Computed values

Task: estimate the HSE06 hybrid DFT result for rhombohedral Fe2PtNi (R-3m) (remark: doubtful: it includes the strain energy of another functional's geometry).
Answer: ΔEf -0.12 eV/atom

Task: estimate the DFT-LDA result for tetragonal ZrPd2Au (I4/mmm).
Answer: electronic DOS in a window of about ±0.4 eV centered on the Fermi energy 0.351 states/eV per atom

Task: estimate the HISS result for a neutral nitrogen monovacancy (site 2 of 3) in monoclinic Hf2Mo4CN5 (C2) (36-atom supercell).
Answer: electronic DOS in a window of about ±0.4 eV centered on the Fermi energy 0.269 states/eV per atom

Q: What does HSE06 hybrid DFT give for Mg2GaGe (P21/m) (remark: doubtful: it includes the strain energy of another functional's geometry)?
A: The ΔEf is -0.16 eV/atom.

Q: What does HSEsol+SOC give for the (001) surface plane of tetragonal NiGe (P4/nmm) (4.8 Å thin film) (remark: doubtful: the k-mesh, or the interpolation on it, may be too coarse)?
A: The work function is 4.70 eV.

Q: What does HSE12s+SOC give for a neutral beryllium monovacancy (site 1 of 2) in hexagonal Laves phase Be2W (36-atom supercell)?
A: The electronic DOS in a window of about ±0.4 eV centered on the Fermi energy is 0.203 states/eV per atom.

Task: estimate the HSE06 hybrid DFT result for the (110) surface plane of tetragonal ordered Sr0.5Ca0.5Ag (P4/mmm) (5.3 Å thin film) (remark: doubtful: it includes the strain energy of another functional's geometry).
Answer: surface formation energy 0.51 J/m^2

Q: What does r2SCAN meta-GGA give for the (11-20) surface plane of rhombohedral ordered Cd0.6Hg0.2Zn0.2S (R3m) (8.1 Å thin film)?
A: The VBM depth below vacuum is 6.16 eV.

Q: What does DD-RSH-CAM give for an iodine substitutional on chlorine in tetragonal Ba3In2O5Cl2 (I4/mmm) (1-in-4 replacement)?
A: The calculated largest Eg near the Fermi energy is 4.238 eV and the calculated HOMO-LUMO gap is 4.238 eV.

Q: What does DFT (PBEsol) give for rhombohedral ordered GaP0.4Sb0.6 (R3m)?
A: The bulk modulus K is 61 GPa.

Task: estimate the r2SCAN+D3(BJ) result for rhombohedral HfSeHI (R3m).
Answer: volume per atom 20.5 Å³/atom

Task: estimate the HSE06 hybrid DFT result for a neutral Ge vacancy in Y3GeC (Cmcm) (30-atom cell, from the pure elements) (remark: doubtful: it includes the strain energy of another functional's geometry).
Answer: defect formation energy 2.71 eV

Q: What does DFT (PBEsol) give for the (110) surface of Fe5O8 (C2/m) (9.5 Å film)?
A: The magnetic moment is 1.23 μ_B/atom.

Task: estimate the r2SCAN meta-GGA result for an iodine substitutional on sulfur (site 1 of 2) in rhombohedral ScBi3S6 (R-3) (doped with 8.33% iodine) (remark: doubtful: it relaxed to a cell whose proportions differ from the given one's by over 8%).
Answer: calculated largest Eg near the Fermi energy 0.877 eV and calculated HOMO-LUMO gap 0.000 eV

Q: What does PET-OMAD-S (machine-learned potential) give for tetragonal Pd2MgAl (P4/mmm)?
A: The Voigt–Reuss–Hill shear modulus is 38.54 GPa, the E_VRH is 105.1 GPa, the Hill-averaged Poisson ratio is 0.363, the longitudinal sound velocity vl (polycrystalline) is 4.894 km s⁻¹, the polycrystalline transverse sound velocity is 2.270 km s⁻¹ and the Debye temperature from elastic constants is 311.0 K.

Task: estimate the EAM (force field) result for Co4Ni3Pd (P-6m2).
Answer: bulk modulus K 173 GPa

Q: What does DFT (PBEsol) give for P substituting for C (site 1 of 2) in Hf5C4O (C2/m) (1 in 12)?
A: The electronic DOS in a window of about ±0.4 eV centered on the Fermi energy is 0.224 states/eV per atom.

Task: estimate the PET-OMAD-S (machine-learned potential) result for orthorhombic BaInSb (Pnma).
Answer: bulk modulus K 32 GPa

Task: estimate the DFT (PBEsol) result for monoclinic Sr2GaSbP (P21/m).
Answer: ΔEf -0.83 eV/atom

Task: estimate the SCAN result for HfZr2TiS6O2 (C2) (remark: doubtful).
Answer: CBM effective mass 4.52 m_0

Q: What does DFT (PBEsol) give for monoclinic Cu2SiS3 (Cc)?
A: The volume per atom is 17.1 Å³/atom.

Task: estimate the r2SCAN+D3(BJ)-ATM result for a tantalum substitutional on niobium in trigonal NbWMoS6 (P3m1) (1-in-4 replacement) (remark: doubtful: it includes the strain energy of another functional's geometry).
Answer: ΔE_sub -0.05 eV

Q: What does DFT (PBEsol) give for a neutral scandium monovacancy (6-fold site) in rhombohedral YSc4CuS8 (R3m) (28-atom cell, chemical potentials of the pure elements)?
A: The defect formation energy is 7.77 eV.

Task: estimate the DFT (PBEsol) result for orthorhombic SrCaIrPtSn4 (Amm2).
Answer: longitudinal sound velocity vl (polycrystalline) 3.636 km s⁻¹, polycrystalline transverse sound velocity 1.977 km s⁻¹ and Debye temperature from elastic constants 230.8 K